Simulation summary

cubic antiperovskite Ni3CuN was studied in DFT (r2SCAN), where its net moment equals 0.21 μB/atom.
Zr21Si6C6N22 in P-3m1 was studied in DFT (r2SCAN), where its energy of formation equals -1.54 eV/atom.
3R-AgRhO2 was studied in an optimally tuned hybrid (PBE-based, with a spin-orbit correction), where its calculated excess of the least direct gap over the band gap, by the optimally tuned hybrid equals 0.29 eV.
Within DFT (r2SCAN), Rh2Ir7HgSn8Bi2 in R-3m is found to have a volume of 20.9 Å³/atom.
Within the study of a defect in HSE06 (with r²SCAN's lattice and size correction), V_O in Ba2 O8 Sn3 in C2/m is found to have a defect's donor level by HSE06, below the conduction-band bottom of 1.47 eV and a distance of the anion vacancy's deepest level from a band edge, by HSE06 of 1.47 eV.
Al3 O6 V1 in R32 was studied in r²SCAN+U, where its density equals 4.23 g/cm³.
Within DFT (r2SCAN), Mg4TaNbN6 in C2 is found to have an energy of formation of -1.27 eV/atom.
Within DFT (r2SCAN), Zr10Al29 in C2/m (no spin) is found to have a density of 4.10 g/cm³, a cohesive energy of 4.62 eV/atom and a states at Fermi level of 0.311 per eV per atom.